{"compound": "reaction SiCl* → Cl* + Si* on Si-terminated tetragonal MoSi2(112) precovered with 4.8 Si per nm²", "system": "lateral cell area: 1.24 nm²", "method": "harmonic transition-state theory on rev-vdW-DF2", "remark": "this method missed its lab check on clean surfaces' barriers; an adsorbed state may be short-lived; the barrier may be far too high, as the path may not begin at the reactant's lowest pose; the surface itself rearranges; a lower path, on which other bonds change too, may exist", "log10 of the backward rate constant in s⁻¹ (300 °C, per site at unit coverages)": 2.5}
{"compound": "splitting of chemisorbed SiCl3N(CH3)2 into adsorbed SiCl2N(CH3)2 and a chlorine adatom on Si-terminated C54-type TiSi2(111)", "method": "harmonic transition-state theory on RPBE//rev-vdW-DF2", "log10 of the backward rate constant in s⁻¹ (300 °C, per site at unit coverages)": 0.4, "log10 of the reaction probability per collision from the gas (300 °C)": -17.3}
{"compound": "fragmentation of surface-bound Mo(NH2)Cl3 into surface-bound MoCl3 and NH2 on the (001) face of beta-Mo2N terminated by molybdenum and nitrogen", "method": "harmonic transition-state theory on r²SCAN+rVV10//rev-vdW-DF2", "remark": "the same calculation in rev-vdW-DF2 missed its lab check on barriers", "log10 of the backward rate constant in s⁻¹ (300 °C, per site at unit coverages)": 8.6}
{"compound": "NH3* → NH2* + H* on Mo(110) precovered with 12.5 CO/nm²", "system": "lateral cell area: 1.12 nm²", "method": "harmonic transition-state theory on rev-vdW-DF2", "remark": "this method missed its lab check on clean surfaces' barriers; the products may have a lower form, or attract", "log10 of the backward rate constant in s⁻¹ (300 °C, per site at unit coverages)": 6.0}
{"compound": "CCHCHCHC(C)CHC* → CCHC(C)CHCHCC* + H* on Ru(0001) precovered with 3.9 O/nm²", "system": "lateral cell area: 1.02 nm²", "method": "harmonic transition-state theory on RPBE//rev-vdW-DF2", "remark": "the layer rearranges into a higher form than its reference, and a lower one may exist", "log10 of the backward rate constant in s⁻¹ (300 °C, per site at unit coverages)": 6.9}
{"compound": "the reaction HCOOH* → HCO* + OH* on Rh(111) precovered with 6.0 Cl per nm²", "system": "1.01 nm² cell", "method": "harmonic transition-state theory on RPBE//rev-vdW-DF2", "remark": "the barrier may be too high, as the path starts above the reactants' lowest state", "log10 of the backward rate constant in s⁻¹ (300 °C, per site at unit coverages)": 7.8, "log10 of the reaction probability per collision from the gas (300 °C, if the layer doesn't block it)": -17.9}
{"compound": "surface reaction SiCl(CH3)3_ads → SiCl(CH3)2_ads + CH3_ads over Ir(111)", "method": "harmonic transition-state theory on RPBE//rev-vdW-DF2", "remark": "a lower path, on which other bonds change too, may exist", "log10 of the backward rate constant in s⁻¹ (300 °C, per site at unit coverages)": -6.6, "log10 of the reaction probability per collision from the gas (300 °C)": -21.0}